DFT results

| Compound | Case | Functional | Remark | Gibbs free energy change on adsorption (harmonic) at 200 °C and 10 Pa [eV] | Gibbs free energy change on adsorption (harmonic) at 300 °C and 10 Pa [eV] | Gibbs free energy change on adsorption (harmonic) at 400 °C and 10 Pa [eV] |
|---|---|---|---|---|---|---|
| Mo(110) with adsorbed BBr<sub>3</sub> | - | r2SCAN+rVV10//rev-vdW-DF2 | the same calculation in rev-vdW-DF2 missed its lab check on binding energies; some starts fell apart, so it may be short-lived | 0.31 | 0.56 | 0.81 |
| Co(CH<sub>2</sub>CHCH<sub>2</sub>)(CO)<sub>3</sub> adsorbed on the Co/Si-terminated CoSi<sub>2</sub>(110) surface | - | r2SCAN+rVV10//rev-vdW-DF2 | the same calculation in rev-vdW-DF2 missed its lab check on binding energies | 0.67 | 0.93 | 1.19 |
| Al(CH<sub>3</sub>CH(CH<sub>2</sub>)CH<sub>3</sub>)2(Me-amd)(ads) on NiAl(110) (Al/Ni termination) | Me-amd: N,N'-dimethylacetamidinate | rev-vdW-DF2 | this method missed its lab check on binding energies | 0.18 | 0.52 | 0.86 |
| BCl3 adsorbed on Rh(211) | - | optB88-vdW//rev-vdW-DF2 | the same calculation in rev-vdW-DF2 missed its lab check on binding energies | -0.52 | -0.27 | -0.03 |
| NO/ScSi(010) (Sc/Si-terminated, axis convention c < a < b) | - | r2SCAN+rVV10//rev-vdW-DF2 | the same calculation in rev-vdW-DF2 missed its lab check on binding energies | -2.30 | -2.05 | -1.81 |
| SiF<sub>4</sub> on (010)-oriented NiSi with a mixed Ni/Si terminating layer (crystal axes chosen so that b < a < c) | - | optB88-vdW//rev-vdW-DF2 | the same calculation in rev-vdW-DF2 missed its lab check on binding energies | 0.80 | 1.01 | 1.21 |
| cyclo[C(CH<sub>2</sub>CH<sub>3</sub>)CH<sub>2</sub>CH<sub>2</sub>CH<sub>2</sub>CH] surface species on ruthenium (10-11) | - | rev-vdW-DF2 | this method missed its lab check on binding energies | -0.41 | -0.12 | 0.17 |
| SiCl2 adsorbed on Si-terminated ZrSi2(021) (axes c < a < b) | - | r2SCAN+rVV10//rev-vdW-DF2 | the same calculation in rev-vdW-DF2 missed its lab check on binding energies | -1.43 | -1.17 | -0.92 |
| AlH(CH<sub>3</sub>)I* on Al-terminated θ-CuAl<sub>2</sub>(001) | - | r2SCAN+rVV10//rev-vdW-DF2 | the same calculation in rev-vdW-DF2 missed its lab check on binding energies | -0.71 | -0.44 | -0.17 |
| NH3 adsorbed on Al/Co-terminated CoAl(110) | - | r2SCAN+rVV10//rev-vdW-DF2 | the same calculation in rev-vdW-DF2 missed its lab check on binding energies; the slab's lower magnetic state isn't used | 0.03 | 0.25 | 0.47 |
| W(110) with adsorbed AlF | - | optB88-vdW//rev-vdW-DF2 | the same calculation in rev-vdW-DF2 missed its lab check on binding energies | -1.42 | -1.19 | -0.97 |
| SiClF<sub>3</sub> on (110)-oriented tetragonal MoSi<sub>2</sub> with a mixed Mo/Si terminating layer | - | r2SCAN+rVV10//rev-vdW-DF2 | the same calculation in rev-vdW-DF2 missed its lab check on binding energies | 0.65 | 0.88 | 1.11 |